{"compound": "Ti₂NiAl₃", "space_group": "R3̄m, No. 166", "method": "PET-OMat-S (machine-learned potential)", "bulk modulus [GPa]": 127}
{"compound": "Pd₃Pt₅Ag", "space_group": "Imm2, No. 44", "method": "EAM (force field)", "bulk modulus [GPa]": 256}
{"compound": "AgZrRuRh", "space_group": "F4̄3m, No. 216", "method": "PBEsol", "bulk modulus [GPa]": 193}
{"compound": "Ca₂AlSbO₆", "space_group": "C2/m, No. 12", "method": "SevenNet-0+D3(BJ) (machine-learned potential)", "bulk modulus [GPa]": 159}
{"compound": "InAlO₃", "space_group": "C2/m, No. 12", "method": "rVV10", "bulk modulus [GPa]": 134}
{"compound": "Ca₂Cu₂In", "space_group": "Immm, No. 71", "method": "PET-OMat-S (machine-learned potential)", "bulk modulus [GPa]": 47}
{"compound": "Ba₂OTe", "space_group": "P4/nmm, No. 129", "method": "PET-OMAD-S (machine-learned potential)", "bulk modulus [GPa]": 38}
{"compound": "ZrTiNSe", "space_group": "R3m", "method": "PET-OMat-S (machine-learned potential)", "bulk modulus [GPa]": 151}